Compound, Space group, System, Functional, Remark, Result
NaBi, P4/mmm, "neutral Na vacancy, 32-atom cell, Bi-rich", PET-OMat-S (machine-learned potential), -, energy of formation 0.3 eV
ε-cobalt monosilicide, -, "Fe_Co defect, 1 out of 16", PBE, "doubtful: the moment doesn't fit the electron count, so bands are partly filled on this k-mesh", total spin moment ms of the cell 0.579 μB; highest spin moment of any atom 0.274 μB
ZnMgSiO4, "Imma, no. 74", "V_Mg^0 defect, periodic cell with 28 atoms", PBEsol, "doubtful: the moment doesn't fit the electron count, so bands are partly filled on this k-mesh", total spin moment ms of the cell 1.336 μB; highest spin moment of any atom 0.124 μB
C14 Mg2Y, P63/mmc, "neutral Mg vacancy (site 1 of 2), 36-atom cell", PBEsol, -, D(E) averaged from about 0.4 eV below to about 0.4 eV above EF 1.117 states/eV per atom